{"compound": "reaction Rh(EtCp)(cod)* → Rh(EtCp)* + cod* on Rh(111) precovered with 10.2 H per nm²", "system": "1.57 nm² cell, cod: 1,5-cyclooctadiene", "method": "rev-vdW-DF2", "remark": "this method missed its lab check on clean surfaces' barriers; DFT didn't follow the whole path", "reaction barrier measured from the adsorbed reactant [eV]": 1.49}
{"compound": "reaction Ir(EtCp)* → Ir* + (EtCp)* on Ir(100)", "method": "r2SCAN+rVV10//rev-vdW-DF2", "remark": "the same calculation in rev-vdW-DF2 missed its lab check; DFT didn't follow the whole path", "reaction barrier measured from the adsorbed reactant [eV]": 1.70}
{"compound": "the reaction MoO2(acac)2* → MoO(acac)2* + O* on Mo(110) precovered with 9.1 CO per nm²", "system": "1.75 nm² cell, acac: acetylacetonate", "method": "RPBE//rev-vdW-DF2", "remark": "the barrier may be too high, as the path starts above the reactants' lowest state; the reactant is unbound in this method, so this means little", "reaction barrier measured from the adsorbed reactant [eV]": 1.25}
{"compound": "reaction Ru(C2H5)Cp(CO)2* → Ru(C2H5)Cp(CO)* + CO* on Ru(10-15) precovered with 8.9 NH per nm²", "system": "1.69 nm² cell", "method": "rev-vdW-DF2", "remark": "this method missed its lab check on clean surfaces' barriers", "reaction barrier measured from the adsorbed reactant [eV]": 0.49, "apparent activation barrier, referenced to the gas-phase reactant [eV]": -1.14}
{"compound": "surface reaction AlH2(CH3)_ads → AlH(CH3)_ads + H_ads on RuAl(110), Al/Ru termination", "method": "optB88-vdW//rev-vdW-DF2", "remark": "the same calculation in rev-vdW-DF2 missed its lab check; a bond is so stretched that an adsorbate may be little more than its pieces", "reaction barrier measured from the adsorbed reactant [eV]": 0.03}